First-principles data

formula; space group; system; method; remark; result; measured
Zn5SeTe4; R3m; (11-20) surface, 4.2 Å film; GGA-PBEsol; -; electron affinity (EA) 3.03 eV; -
MnFe6; C2/m; (100) surface, 10.1 Å film; r²SCAN; -; magnetic moment 2.85 μB/atom; -
CaMgAsBr; Pmm2; neutral vacancy on the As sublattice (V_As), 32-atom cell; HSE; doubtful; computed largest spacing between adjacent energy levels near the Fermi level 0.773 eV; -
Co; Fm-3m; (111) slab, 10.0 Å film; GGA-PBE; doubtful: it includes the strain energy of another functional's geometry; specific surface energy 2.09 J m-2; Co (Fm-3m): mean surface energy = 2.282 J/m² (high temperature, near melting point)
FePTe3; R-3; sheet, 1 layer; rev-vdW-DF2; -; "mean NN distance 2.483 Å; height difference Δz between the highest and lowest atoms 3.020 Å; a 6.648 Å"; -
β-Si3N4; P63/m; C substituting for N (site 2 of 2), 1 in 24; PBE+D3(BJ); doubtful: it includes the strain energy of another functional's geometry; energy of substitution 3.52 eV; -
O1-CoO2; P-3m1; sheet, 3 layers; PBE+D3(BJ); -; E_vac − EF 7.65 eV; -
SnPtSSe3; C2/m; two-dimensional crystal, 1 layer; GGA-PBE; doubtful: it includes the strain energy of another functional's geometry; E_form -0.37 eV per atom; -